gaseous BF3(py), name: trifluoro(pyridine)boron
functional: binary-encounter-Bethe (BEB) theory on G0W0 levels//ωB97X-D3(BJ)
remark: this method missed its lab check
total electron-impact ionization cross section at the peak: 16.9 Å²

gaseous SiCpH, name: (cyclopentadienyl)hydridosilicon
functional: binary-encounter-Bethe (BEB) theory on G0W0 levels//ωB97X-D3(BJ)
remark: this method missed its lab check
total electron-impact ionization cross section at the peak: 16.4 Å²

gaseous Pt(CO)2(CNMe), name: dicarbonyl(methyl isocyanide)platinum
functional: binary-encounter-Bethe (BEB) theory on G0W0 levels//ωB97X-D3(BJ)
remark: not checked against measurements
total electron-impact ionization cross section at the peak: 20.4 Å²
electron kinetic energy at the ionisation cross-section peak (E_peak): 80 eV

gaseous BMe(NH2), name: amido(methyl)boron
functional: binary-encounter-Bethe (BEB) theory on Hartree-Fock orbitals with an ωB97M-V threshold
remark: this method missed its lab check
total electron-impact ionization cross section at the peak: 7.63 Å²

gaseous AlCl3(NCMe), name: (acetonitrile)trichloroaluminium
functional: binary-encounter-Bethe (BEB) theory on Hartree-Fock orbitals with an ωB97M-V threshold
remark: this method missed its lab check
total electron-impact ionization cross section at the peak: 17.6 Å²

gaseous AlMe(OiPr), name: isopropoxo(methyl)aluminium
functional: binary-encounter-Bethe (BEB) theory on G0W0 levels//ωB97X-D3(BJ)
remark: this method missed its lab check
total electron-impact ionization cross section at the peak: 17.2 Å²

gaseous GaMe(NEt2), name: (diethylamido)(methyl)gallium
functional: binary-encounter-Bethe (BEB) theory on Hartree-Fock orbitals with an ωB97M-V threshold
remark: this method missed its lab check
total electron-impact ionization cross section at the peak: 19.0 Å²

gaseous SiEtCl2, name: dichloro(ethyl)silicon
functional: binary-encounter-Bethe (BEB) theory on G0W0 levels//ωB97X-D3(BJ)
remark: this method missed its lab check
total electron-impact ionization cross section at the peak: 16.0 Å²

gaseous AlEt2Cl, name: chlorodiethylaluminium
functional: binary-encounter-Bethe (BEB) theory on Hartree-Fock orbitals with an ωB97M-V threshold
remark: this method missed its lab check
total electron-impact ionization cross section at the peak: 17.2 Å²

gaseous SiF2Br, name: bromodifluorosilyl radical
functional: binary-encounter-Bethe (BEB) theory on G0W0 levels//ωB97X-D3(BJ)
remark: this method missed its lab check
total electron-impact ionization cross section at the peak: 8.66 Å²

gaseous BF3(thf), name: trifluoro(tetrahydrofuran)boron
functional: binary-encounter-Bethe (BEB) theory on G0W0 levels//ωB97X-D3(BJ)
remark: this method missed its lab check
total electron-impact ionization cross section at the peak: 16.3 Å²

gaseous GaH2(NMe2), name: (dimethylamido)dihydridogallium
functional: binary-encounter-Bethe (BEB) theory on Hartree-Fock orbitals with an ωB97M-V threshold
remark: this method missed its lab check
total electron-impact ionization cross section at the peak: 11.5 Å²

gaseous InH2I, name: dihydridoiodoindium
functional: binary-encounter-Bethe (BEB) theory on G0W0 levels//ωB97X-D3(BJ)
remark: this method missed its lab check
total electron-impact ionization cross section at the peak: 10.9 Å²

gaseous BCl2(dmae), name: dichloro(2-dimethylaminoethoxy)borane
functional: binary-encounter-Bethe (BEB) theory on Hartree-Fock orbitals with an ωB97M-V threshold
remark: this method missed its lab check
total electron-impact ionization cross section at the peak: 20.9 Å²

gaseous TiCl2(OEt), name: dichloro(ethoxo)titanium
functional: binary-encounter-Bethe (BEB) theory on G0W0 levels//ωB97X-D3(BJ)
remark: not checked against measurements
total electron-impact ionization cross section at the peak: 17.8 Å²
electron kinetic energy at the ionisation cross-section peak (E_peak): 75 eV

gaseous AlMeI, name: iodo(methyl)aluminium
functional: binary-encounter-Bethe (BEB) theory on G0W0 levels//ωB97X-D3(BJ)
remark: this method missed its lab check
total electron-impact ionization cross section at the peak: 12.6 Å²

gaseous TeCl(NHtBu), name: (tert-butylamido)chlorotellurium
functional: binary-encounter-Bethe (BEB) theory on G0W0 levels//ωB97X-D3(BJ)
remark: this method missed its lab check
total electron-impact ionization cross section at the peak: 23.1 Å²

gaseous SiCl3(NH2), name: aminotrichlorosilane
functional: binary-encounter-Bethe (BEB) theory on G0W0 levels//ωB97X-D3(BJ)
remark: this method missed its lab check
total electron-impact ionization cross section at the peak: 15.3 Å²

gaseous HfCl3(NH2), name: amidotrichlorohafnium
functional: binary-encounter-Bethe (BEB) theory on G0W0 levels//ωB97X-D3(BJ)
remark: not checked against measurements
total electron-impact ionization cross section at the peak: 16.9 Å²
electron kinetic energy at the ionisation cross-section peak (E_peak): 70 eV

gaseous PhOMe, name: anisole
functional: binary-encounter-Bethe (BEB) theory on G0W0 levels//ωB97X-D3(BJ)
remark: this method missed its lab check
total electron-impact ionization cross section at the peak: 18.6 Å²

gaseous Si(CF3)2, name: bis(trifluoromethyl)silicon
functional: binary-encounter-Bethe (BEB) theory on Hartree-Fock orbitals with an ωB97M-V threshold
remark: this method missed its lab check
total electron-impact ionization cross section at the peak: 10.8 Å²

gaseous InO, name: indium monoxide
functional: binary-encounter-Bethe (BEB) theory on G0W0 levels//ωB97X-D3(BJ)
remark: this method missed its lab check
total electron-impact ionization cross section at the peak: 6.14 Å²

gaseous Sc(NHMe)3, name: tris(methylamido)scandium
functional: binary-encounter-Bethe (BEB) theory on Hartree-Fock orbitals with an ωB97M-V threshold
remark: not checked against measurements
total electron-impact ionization cross section at the peak: 19.6 Å²
electron kinetic energy at the ionisation cross-section peak (E_peak): 76 eV

gaseous Te(NMe2)2, name: bis(dimethylamido)tellurium
functional: binary-encounter-Bethe (BEB) theory on G0W0 levels//ωB97X-D3(BJ)
remark: this method missed its lab check
total electron-impact ionization cross section at the peak: 23.0 Å²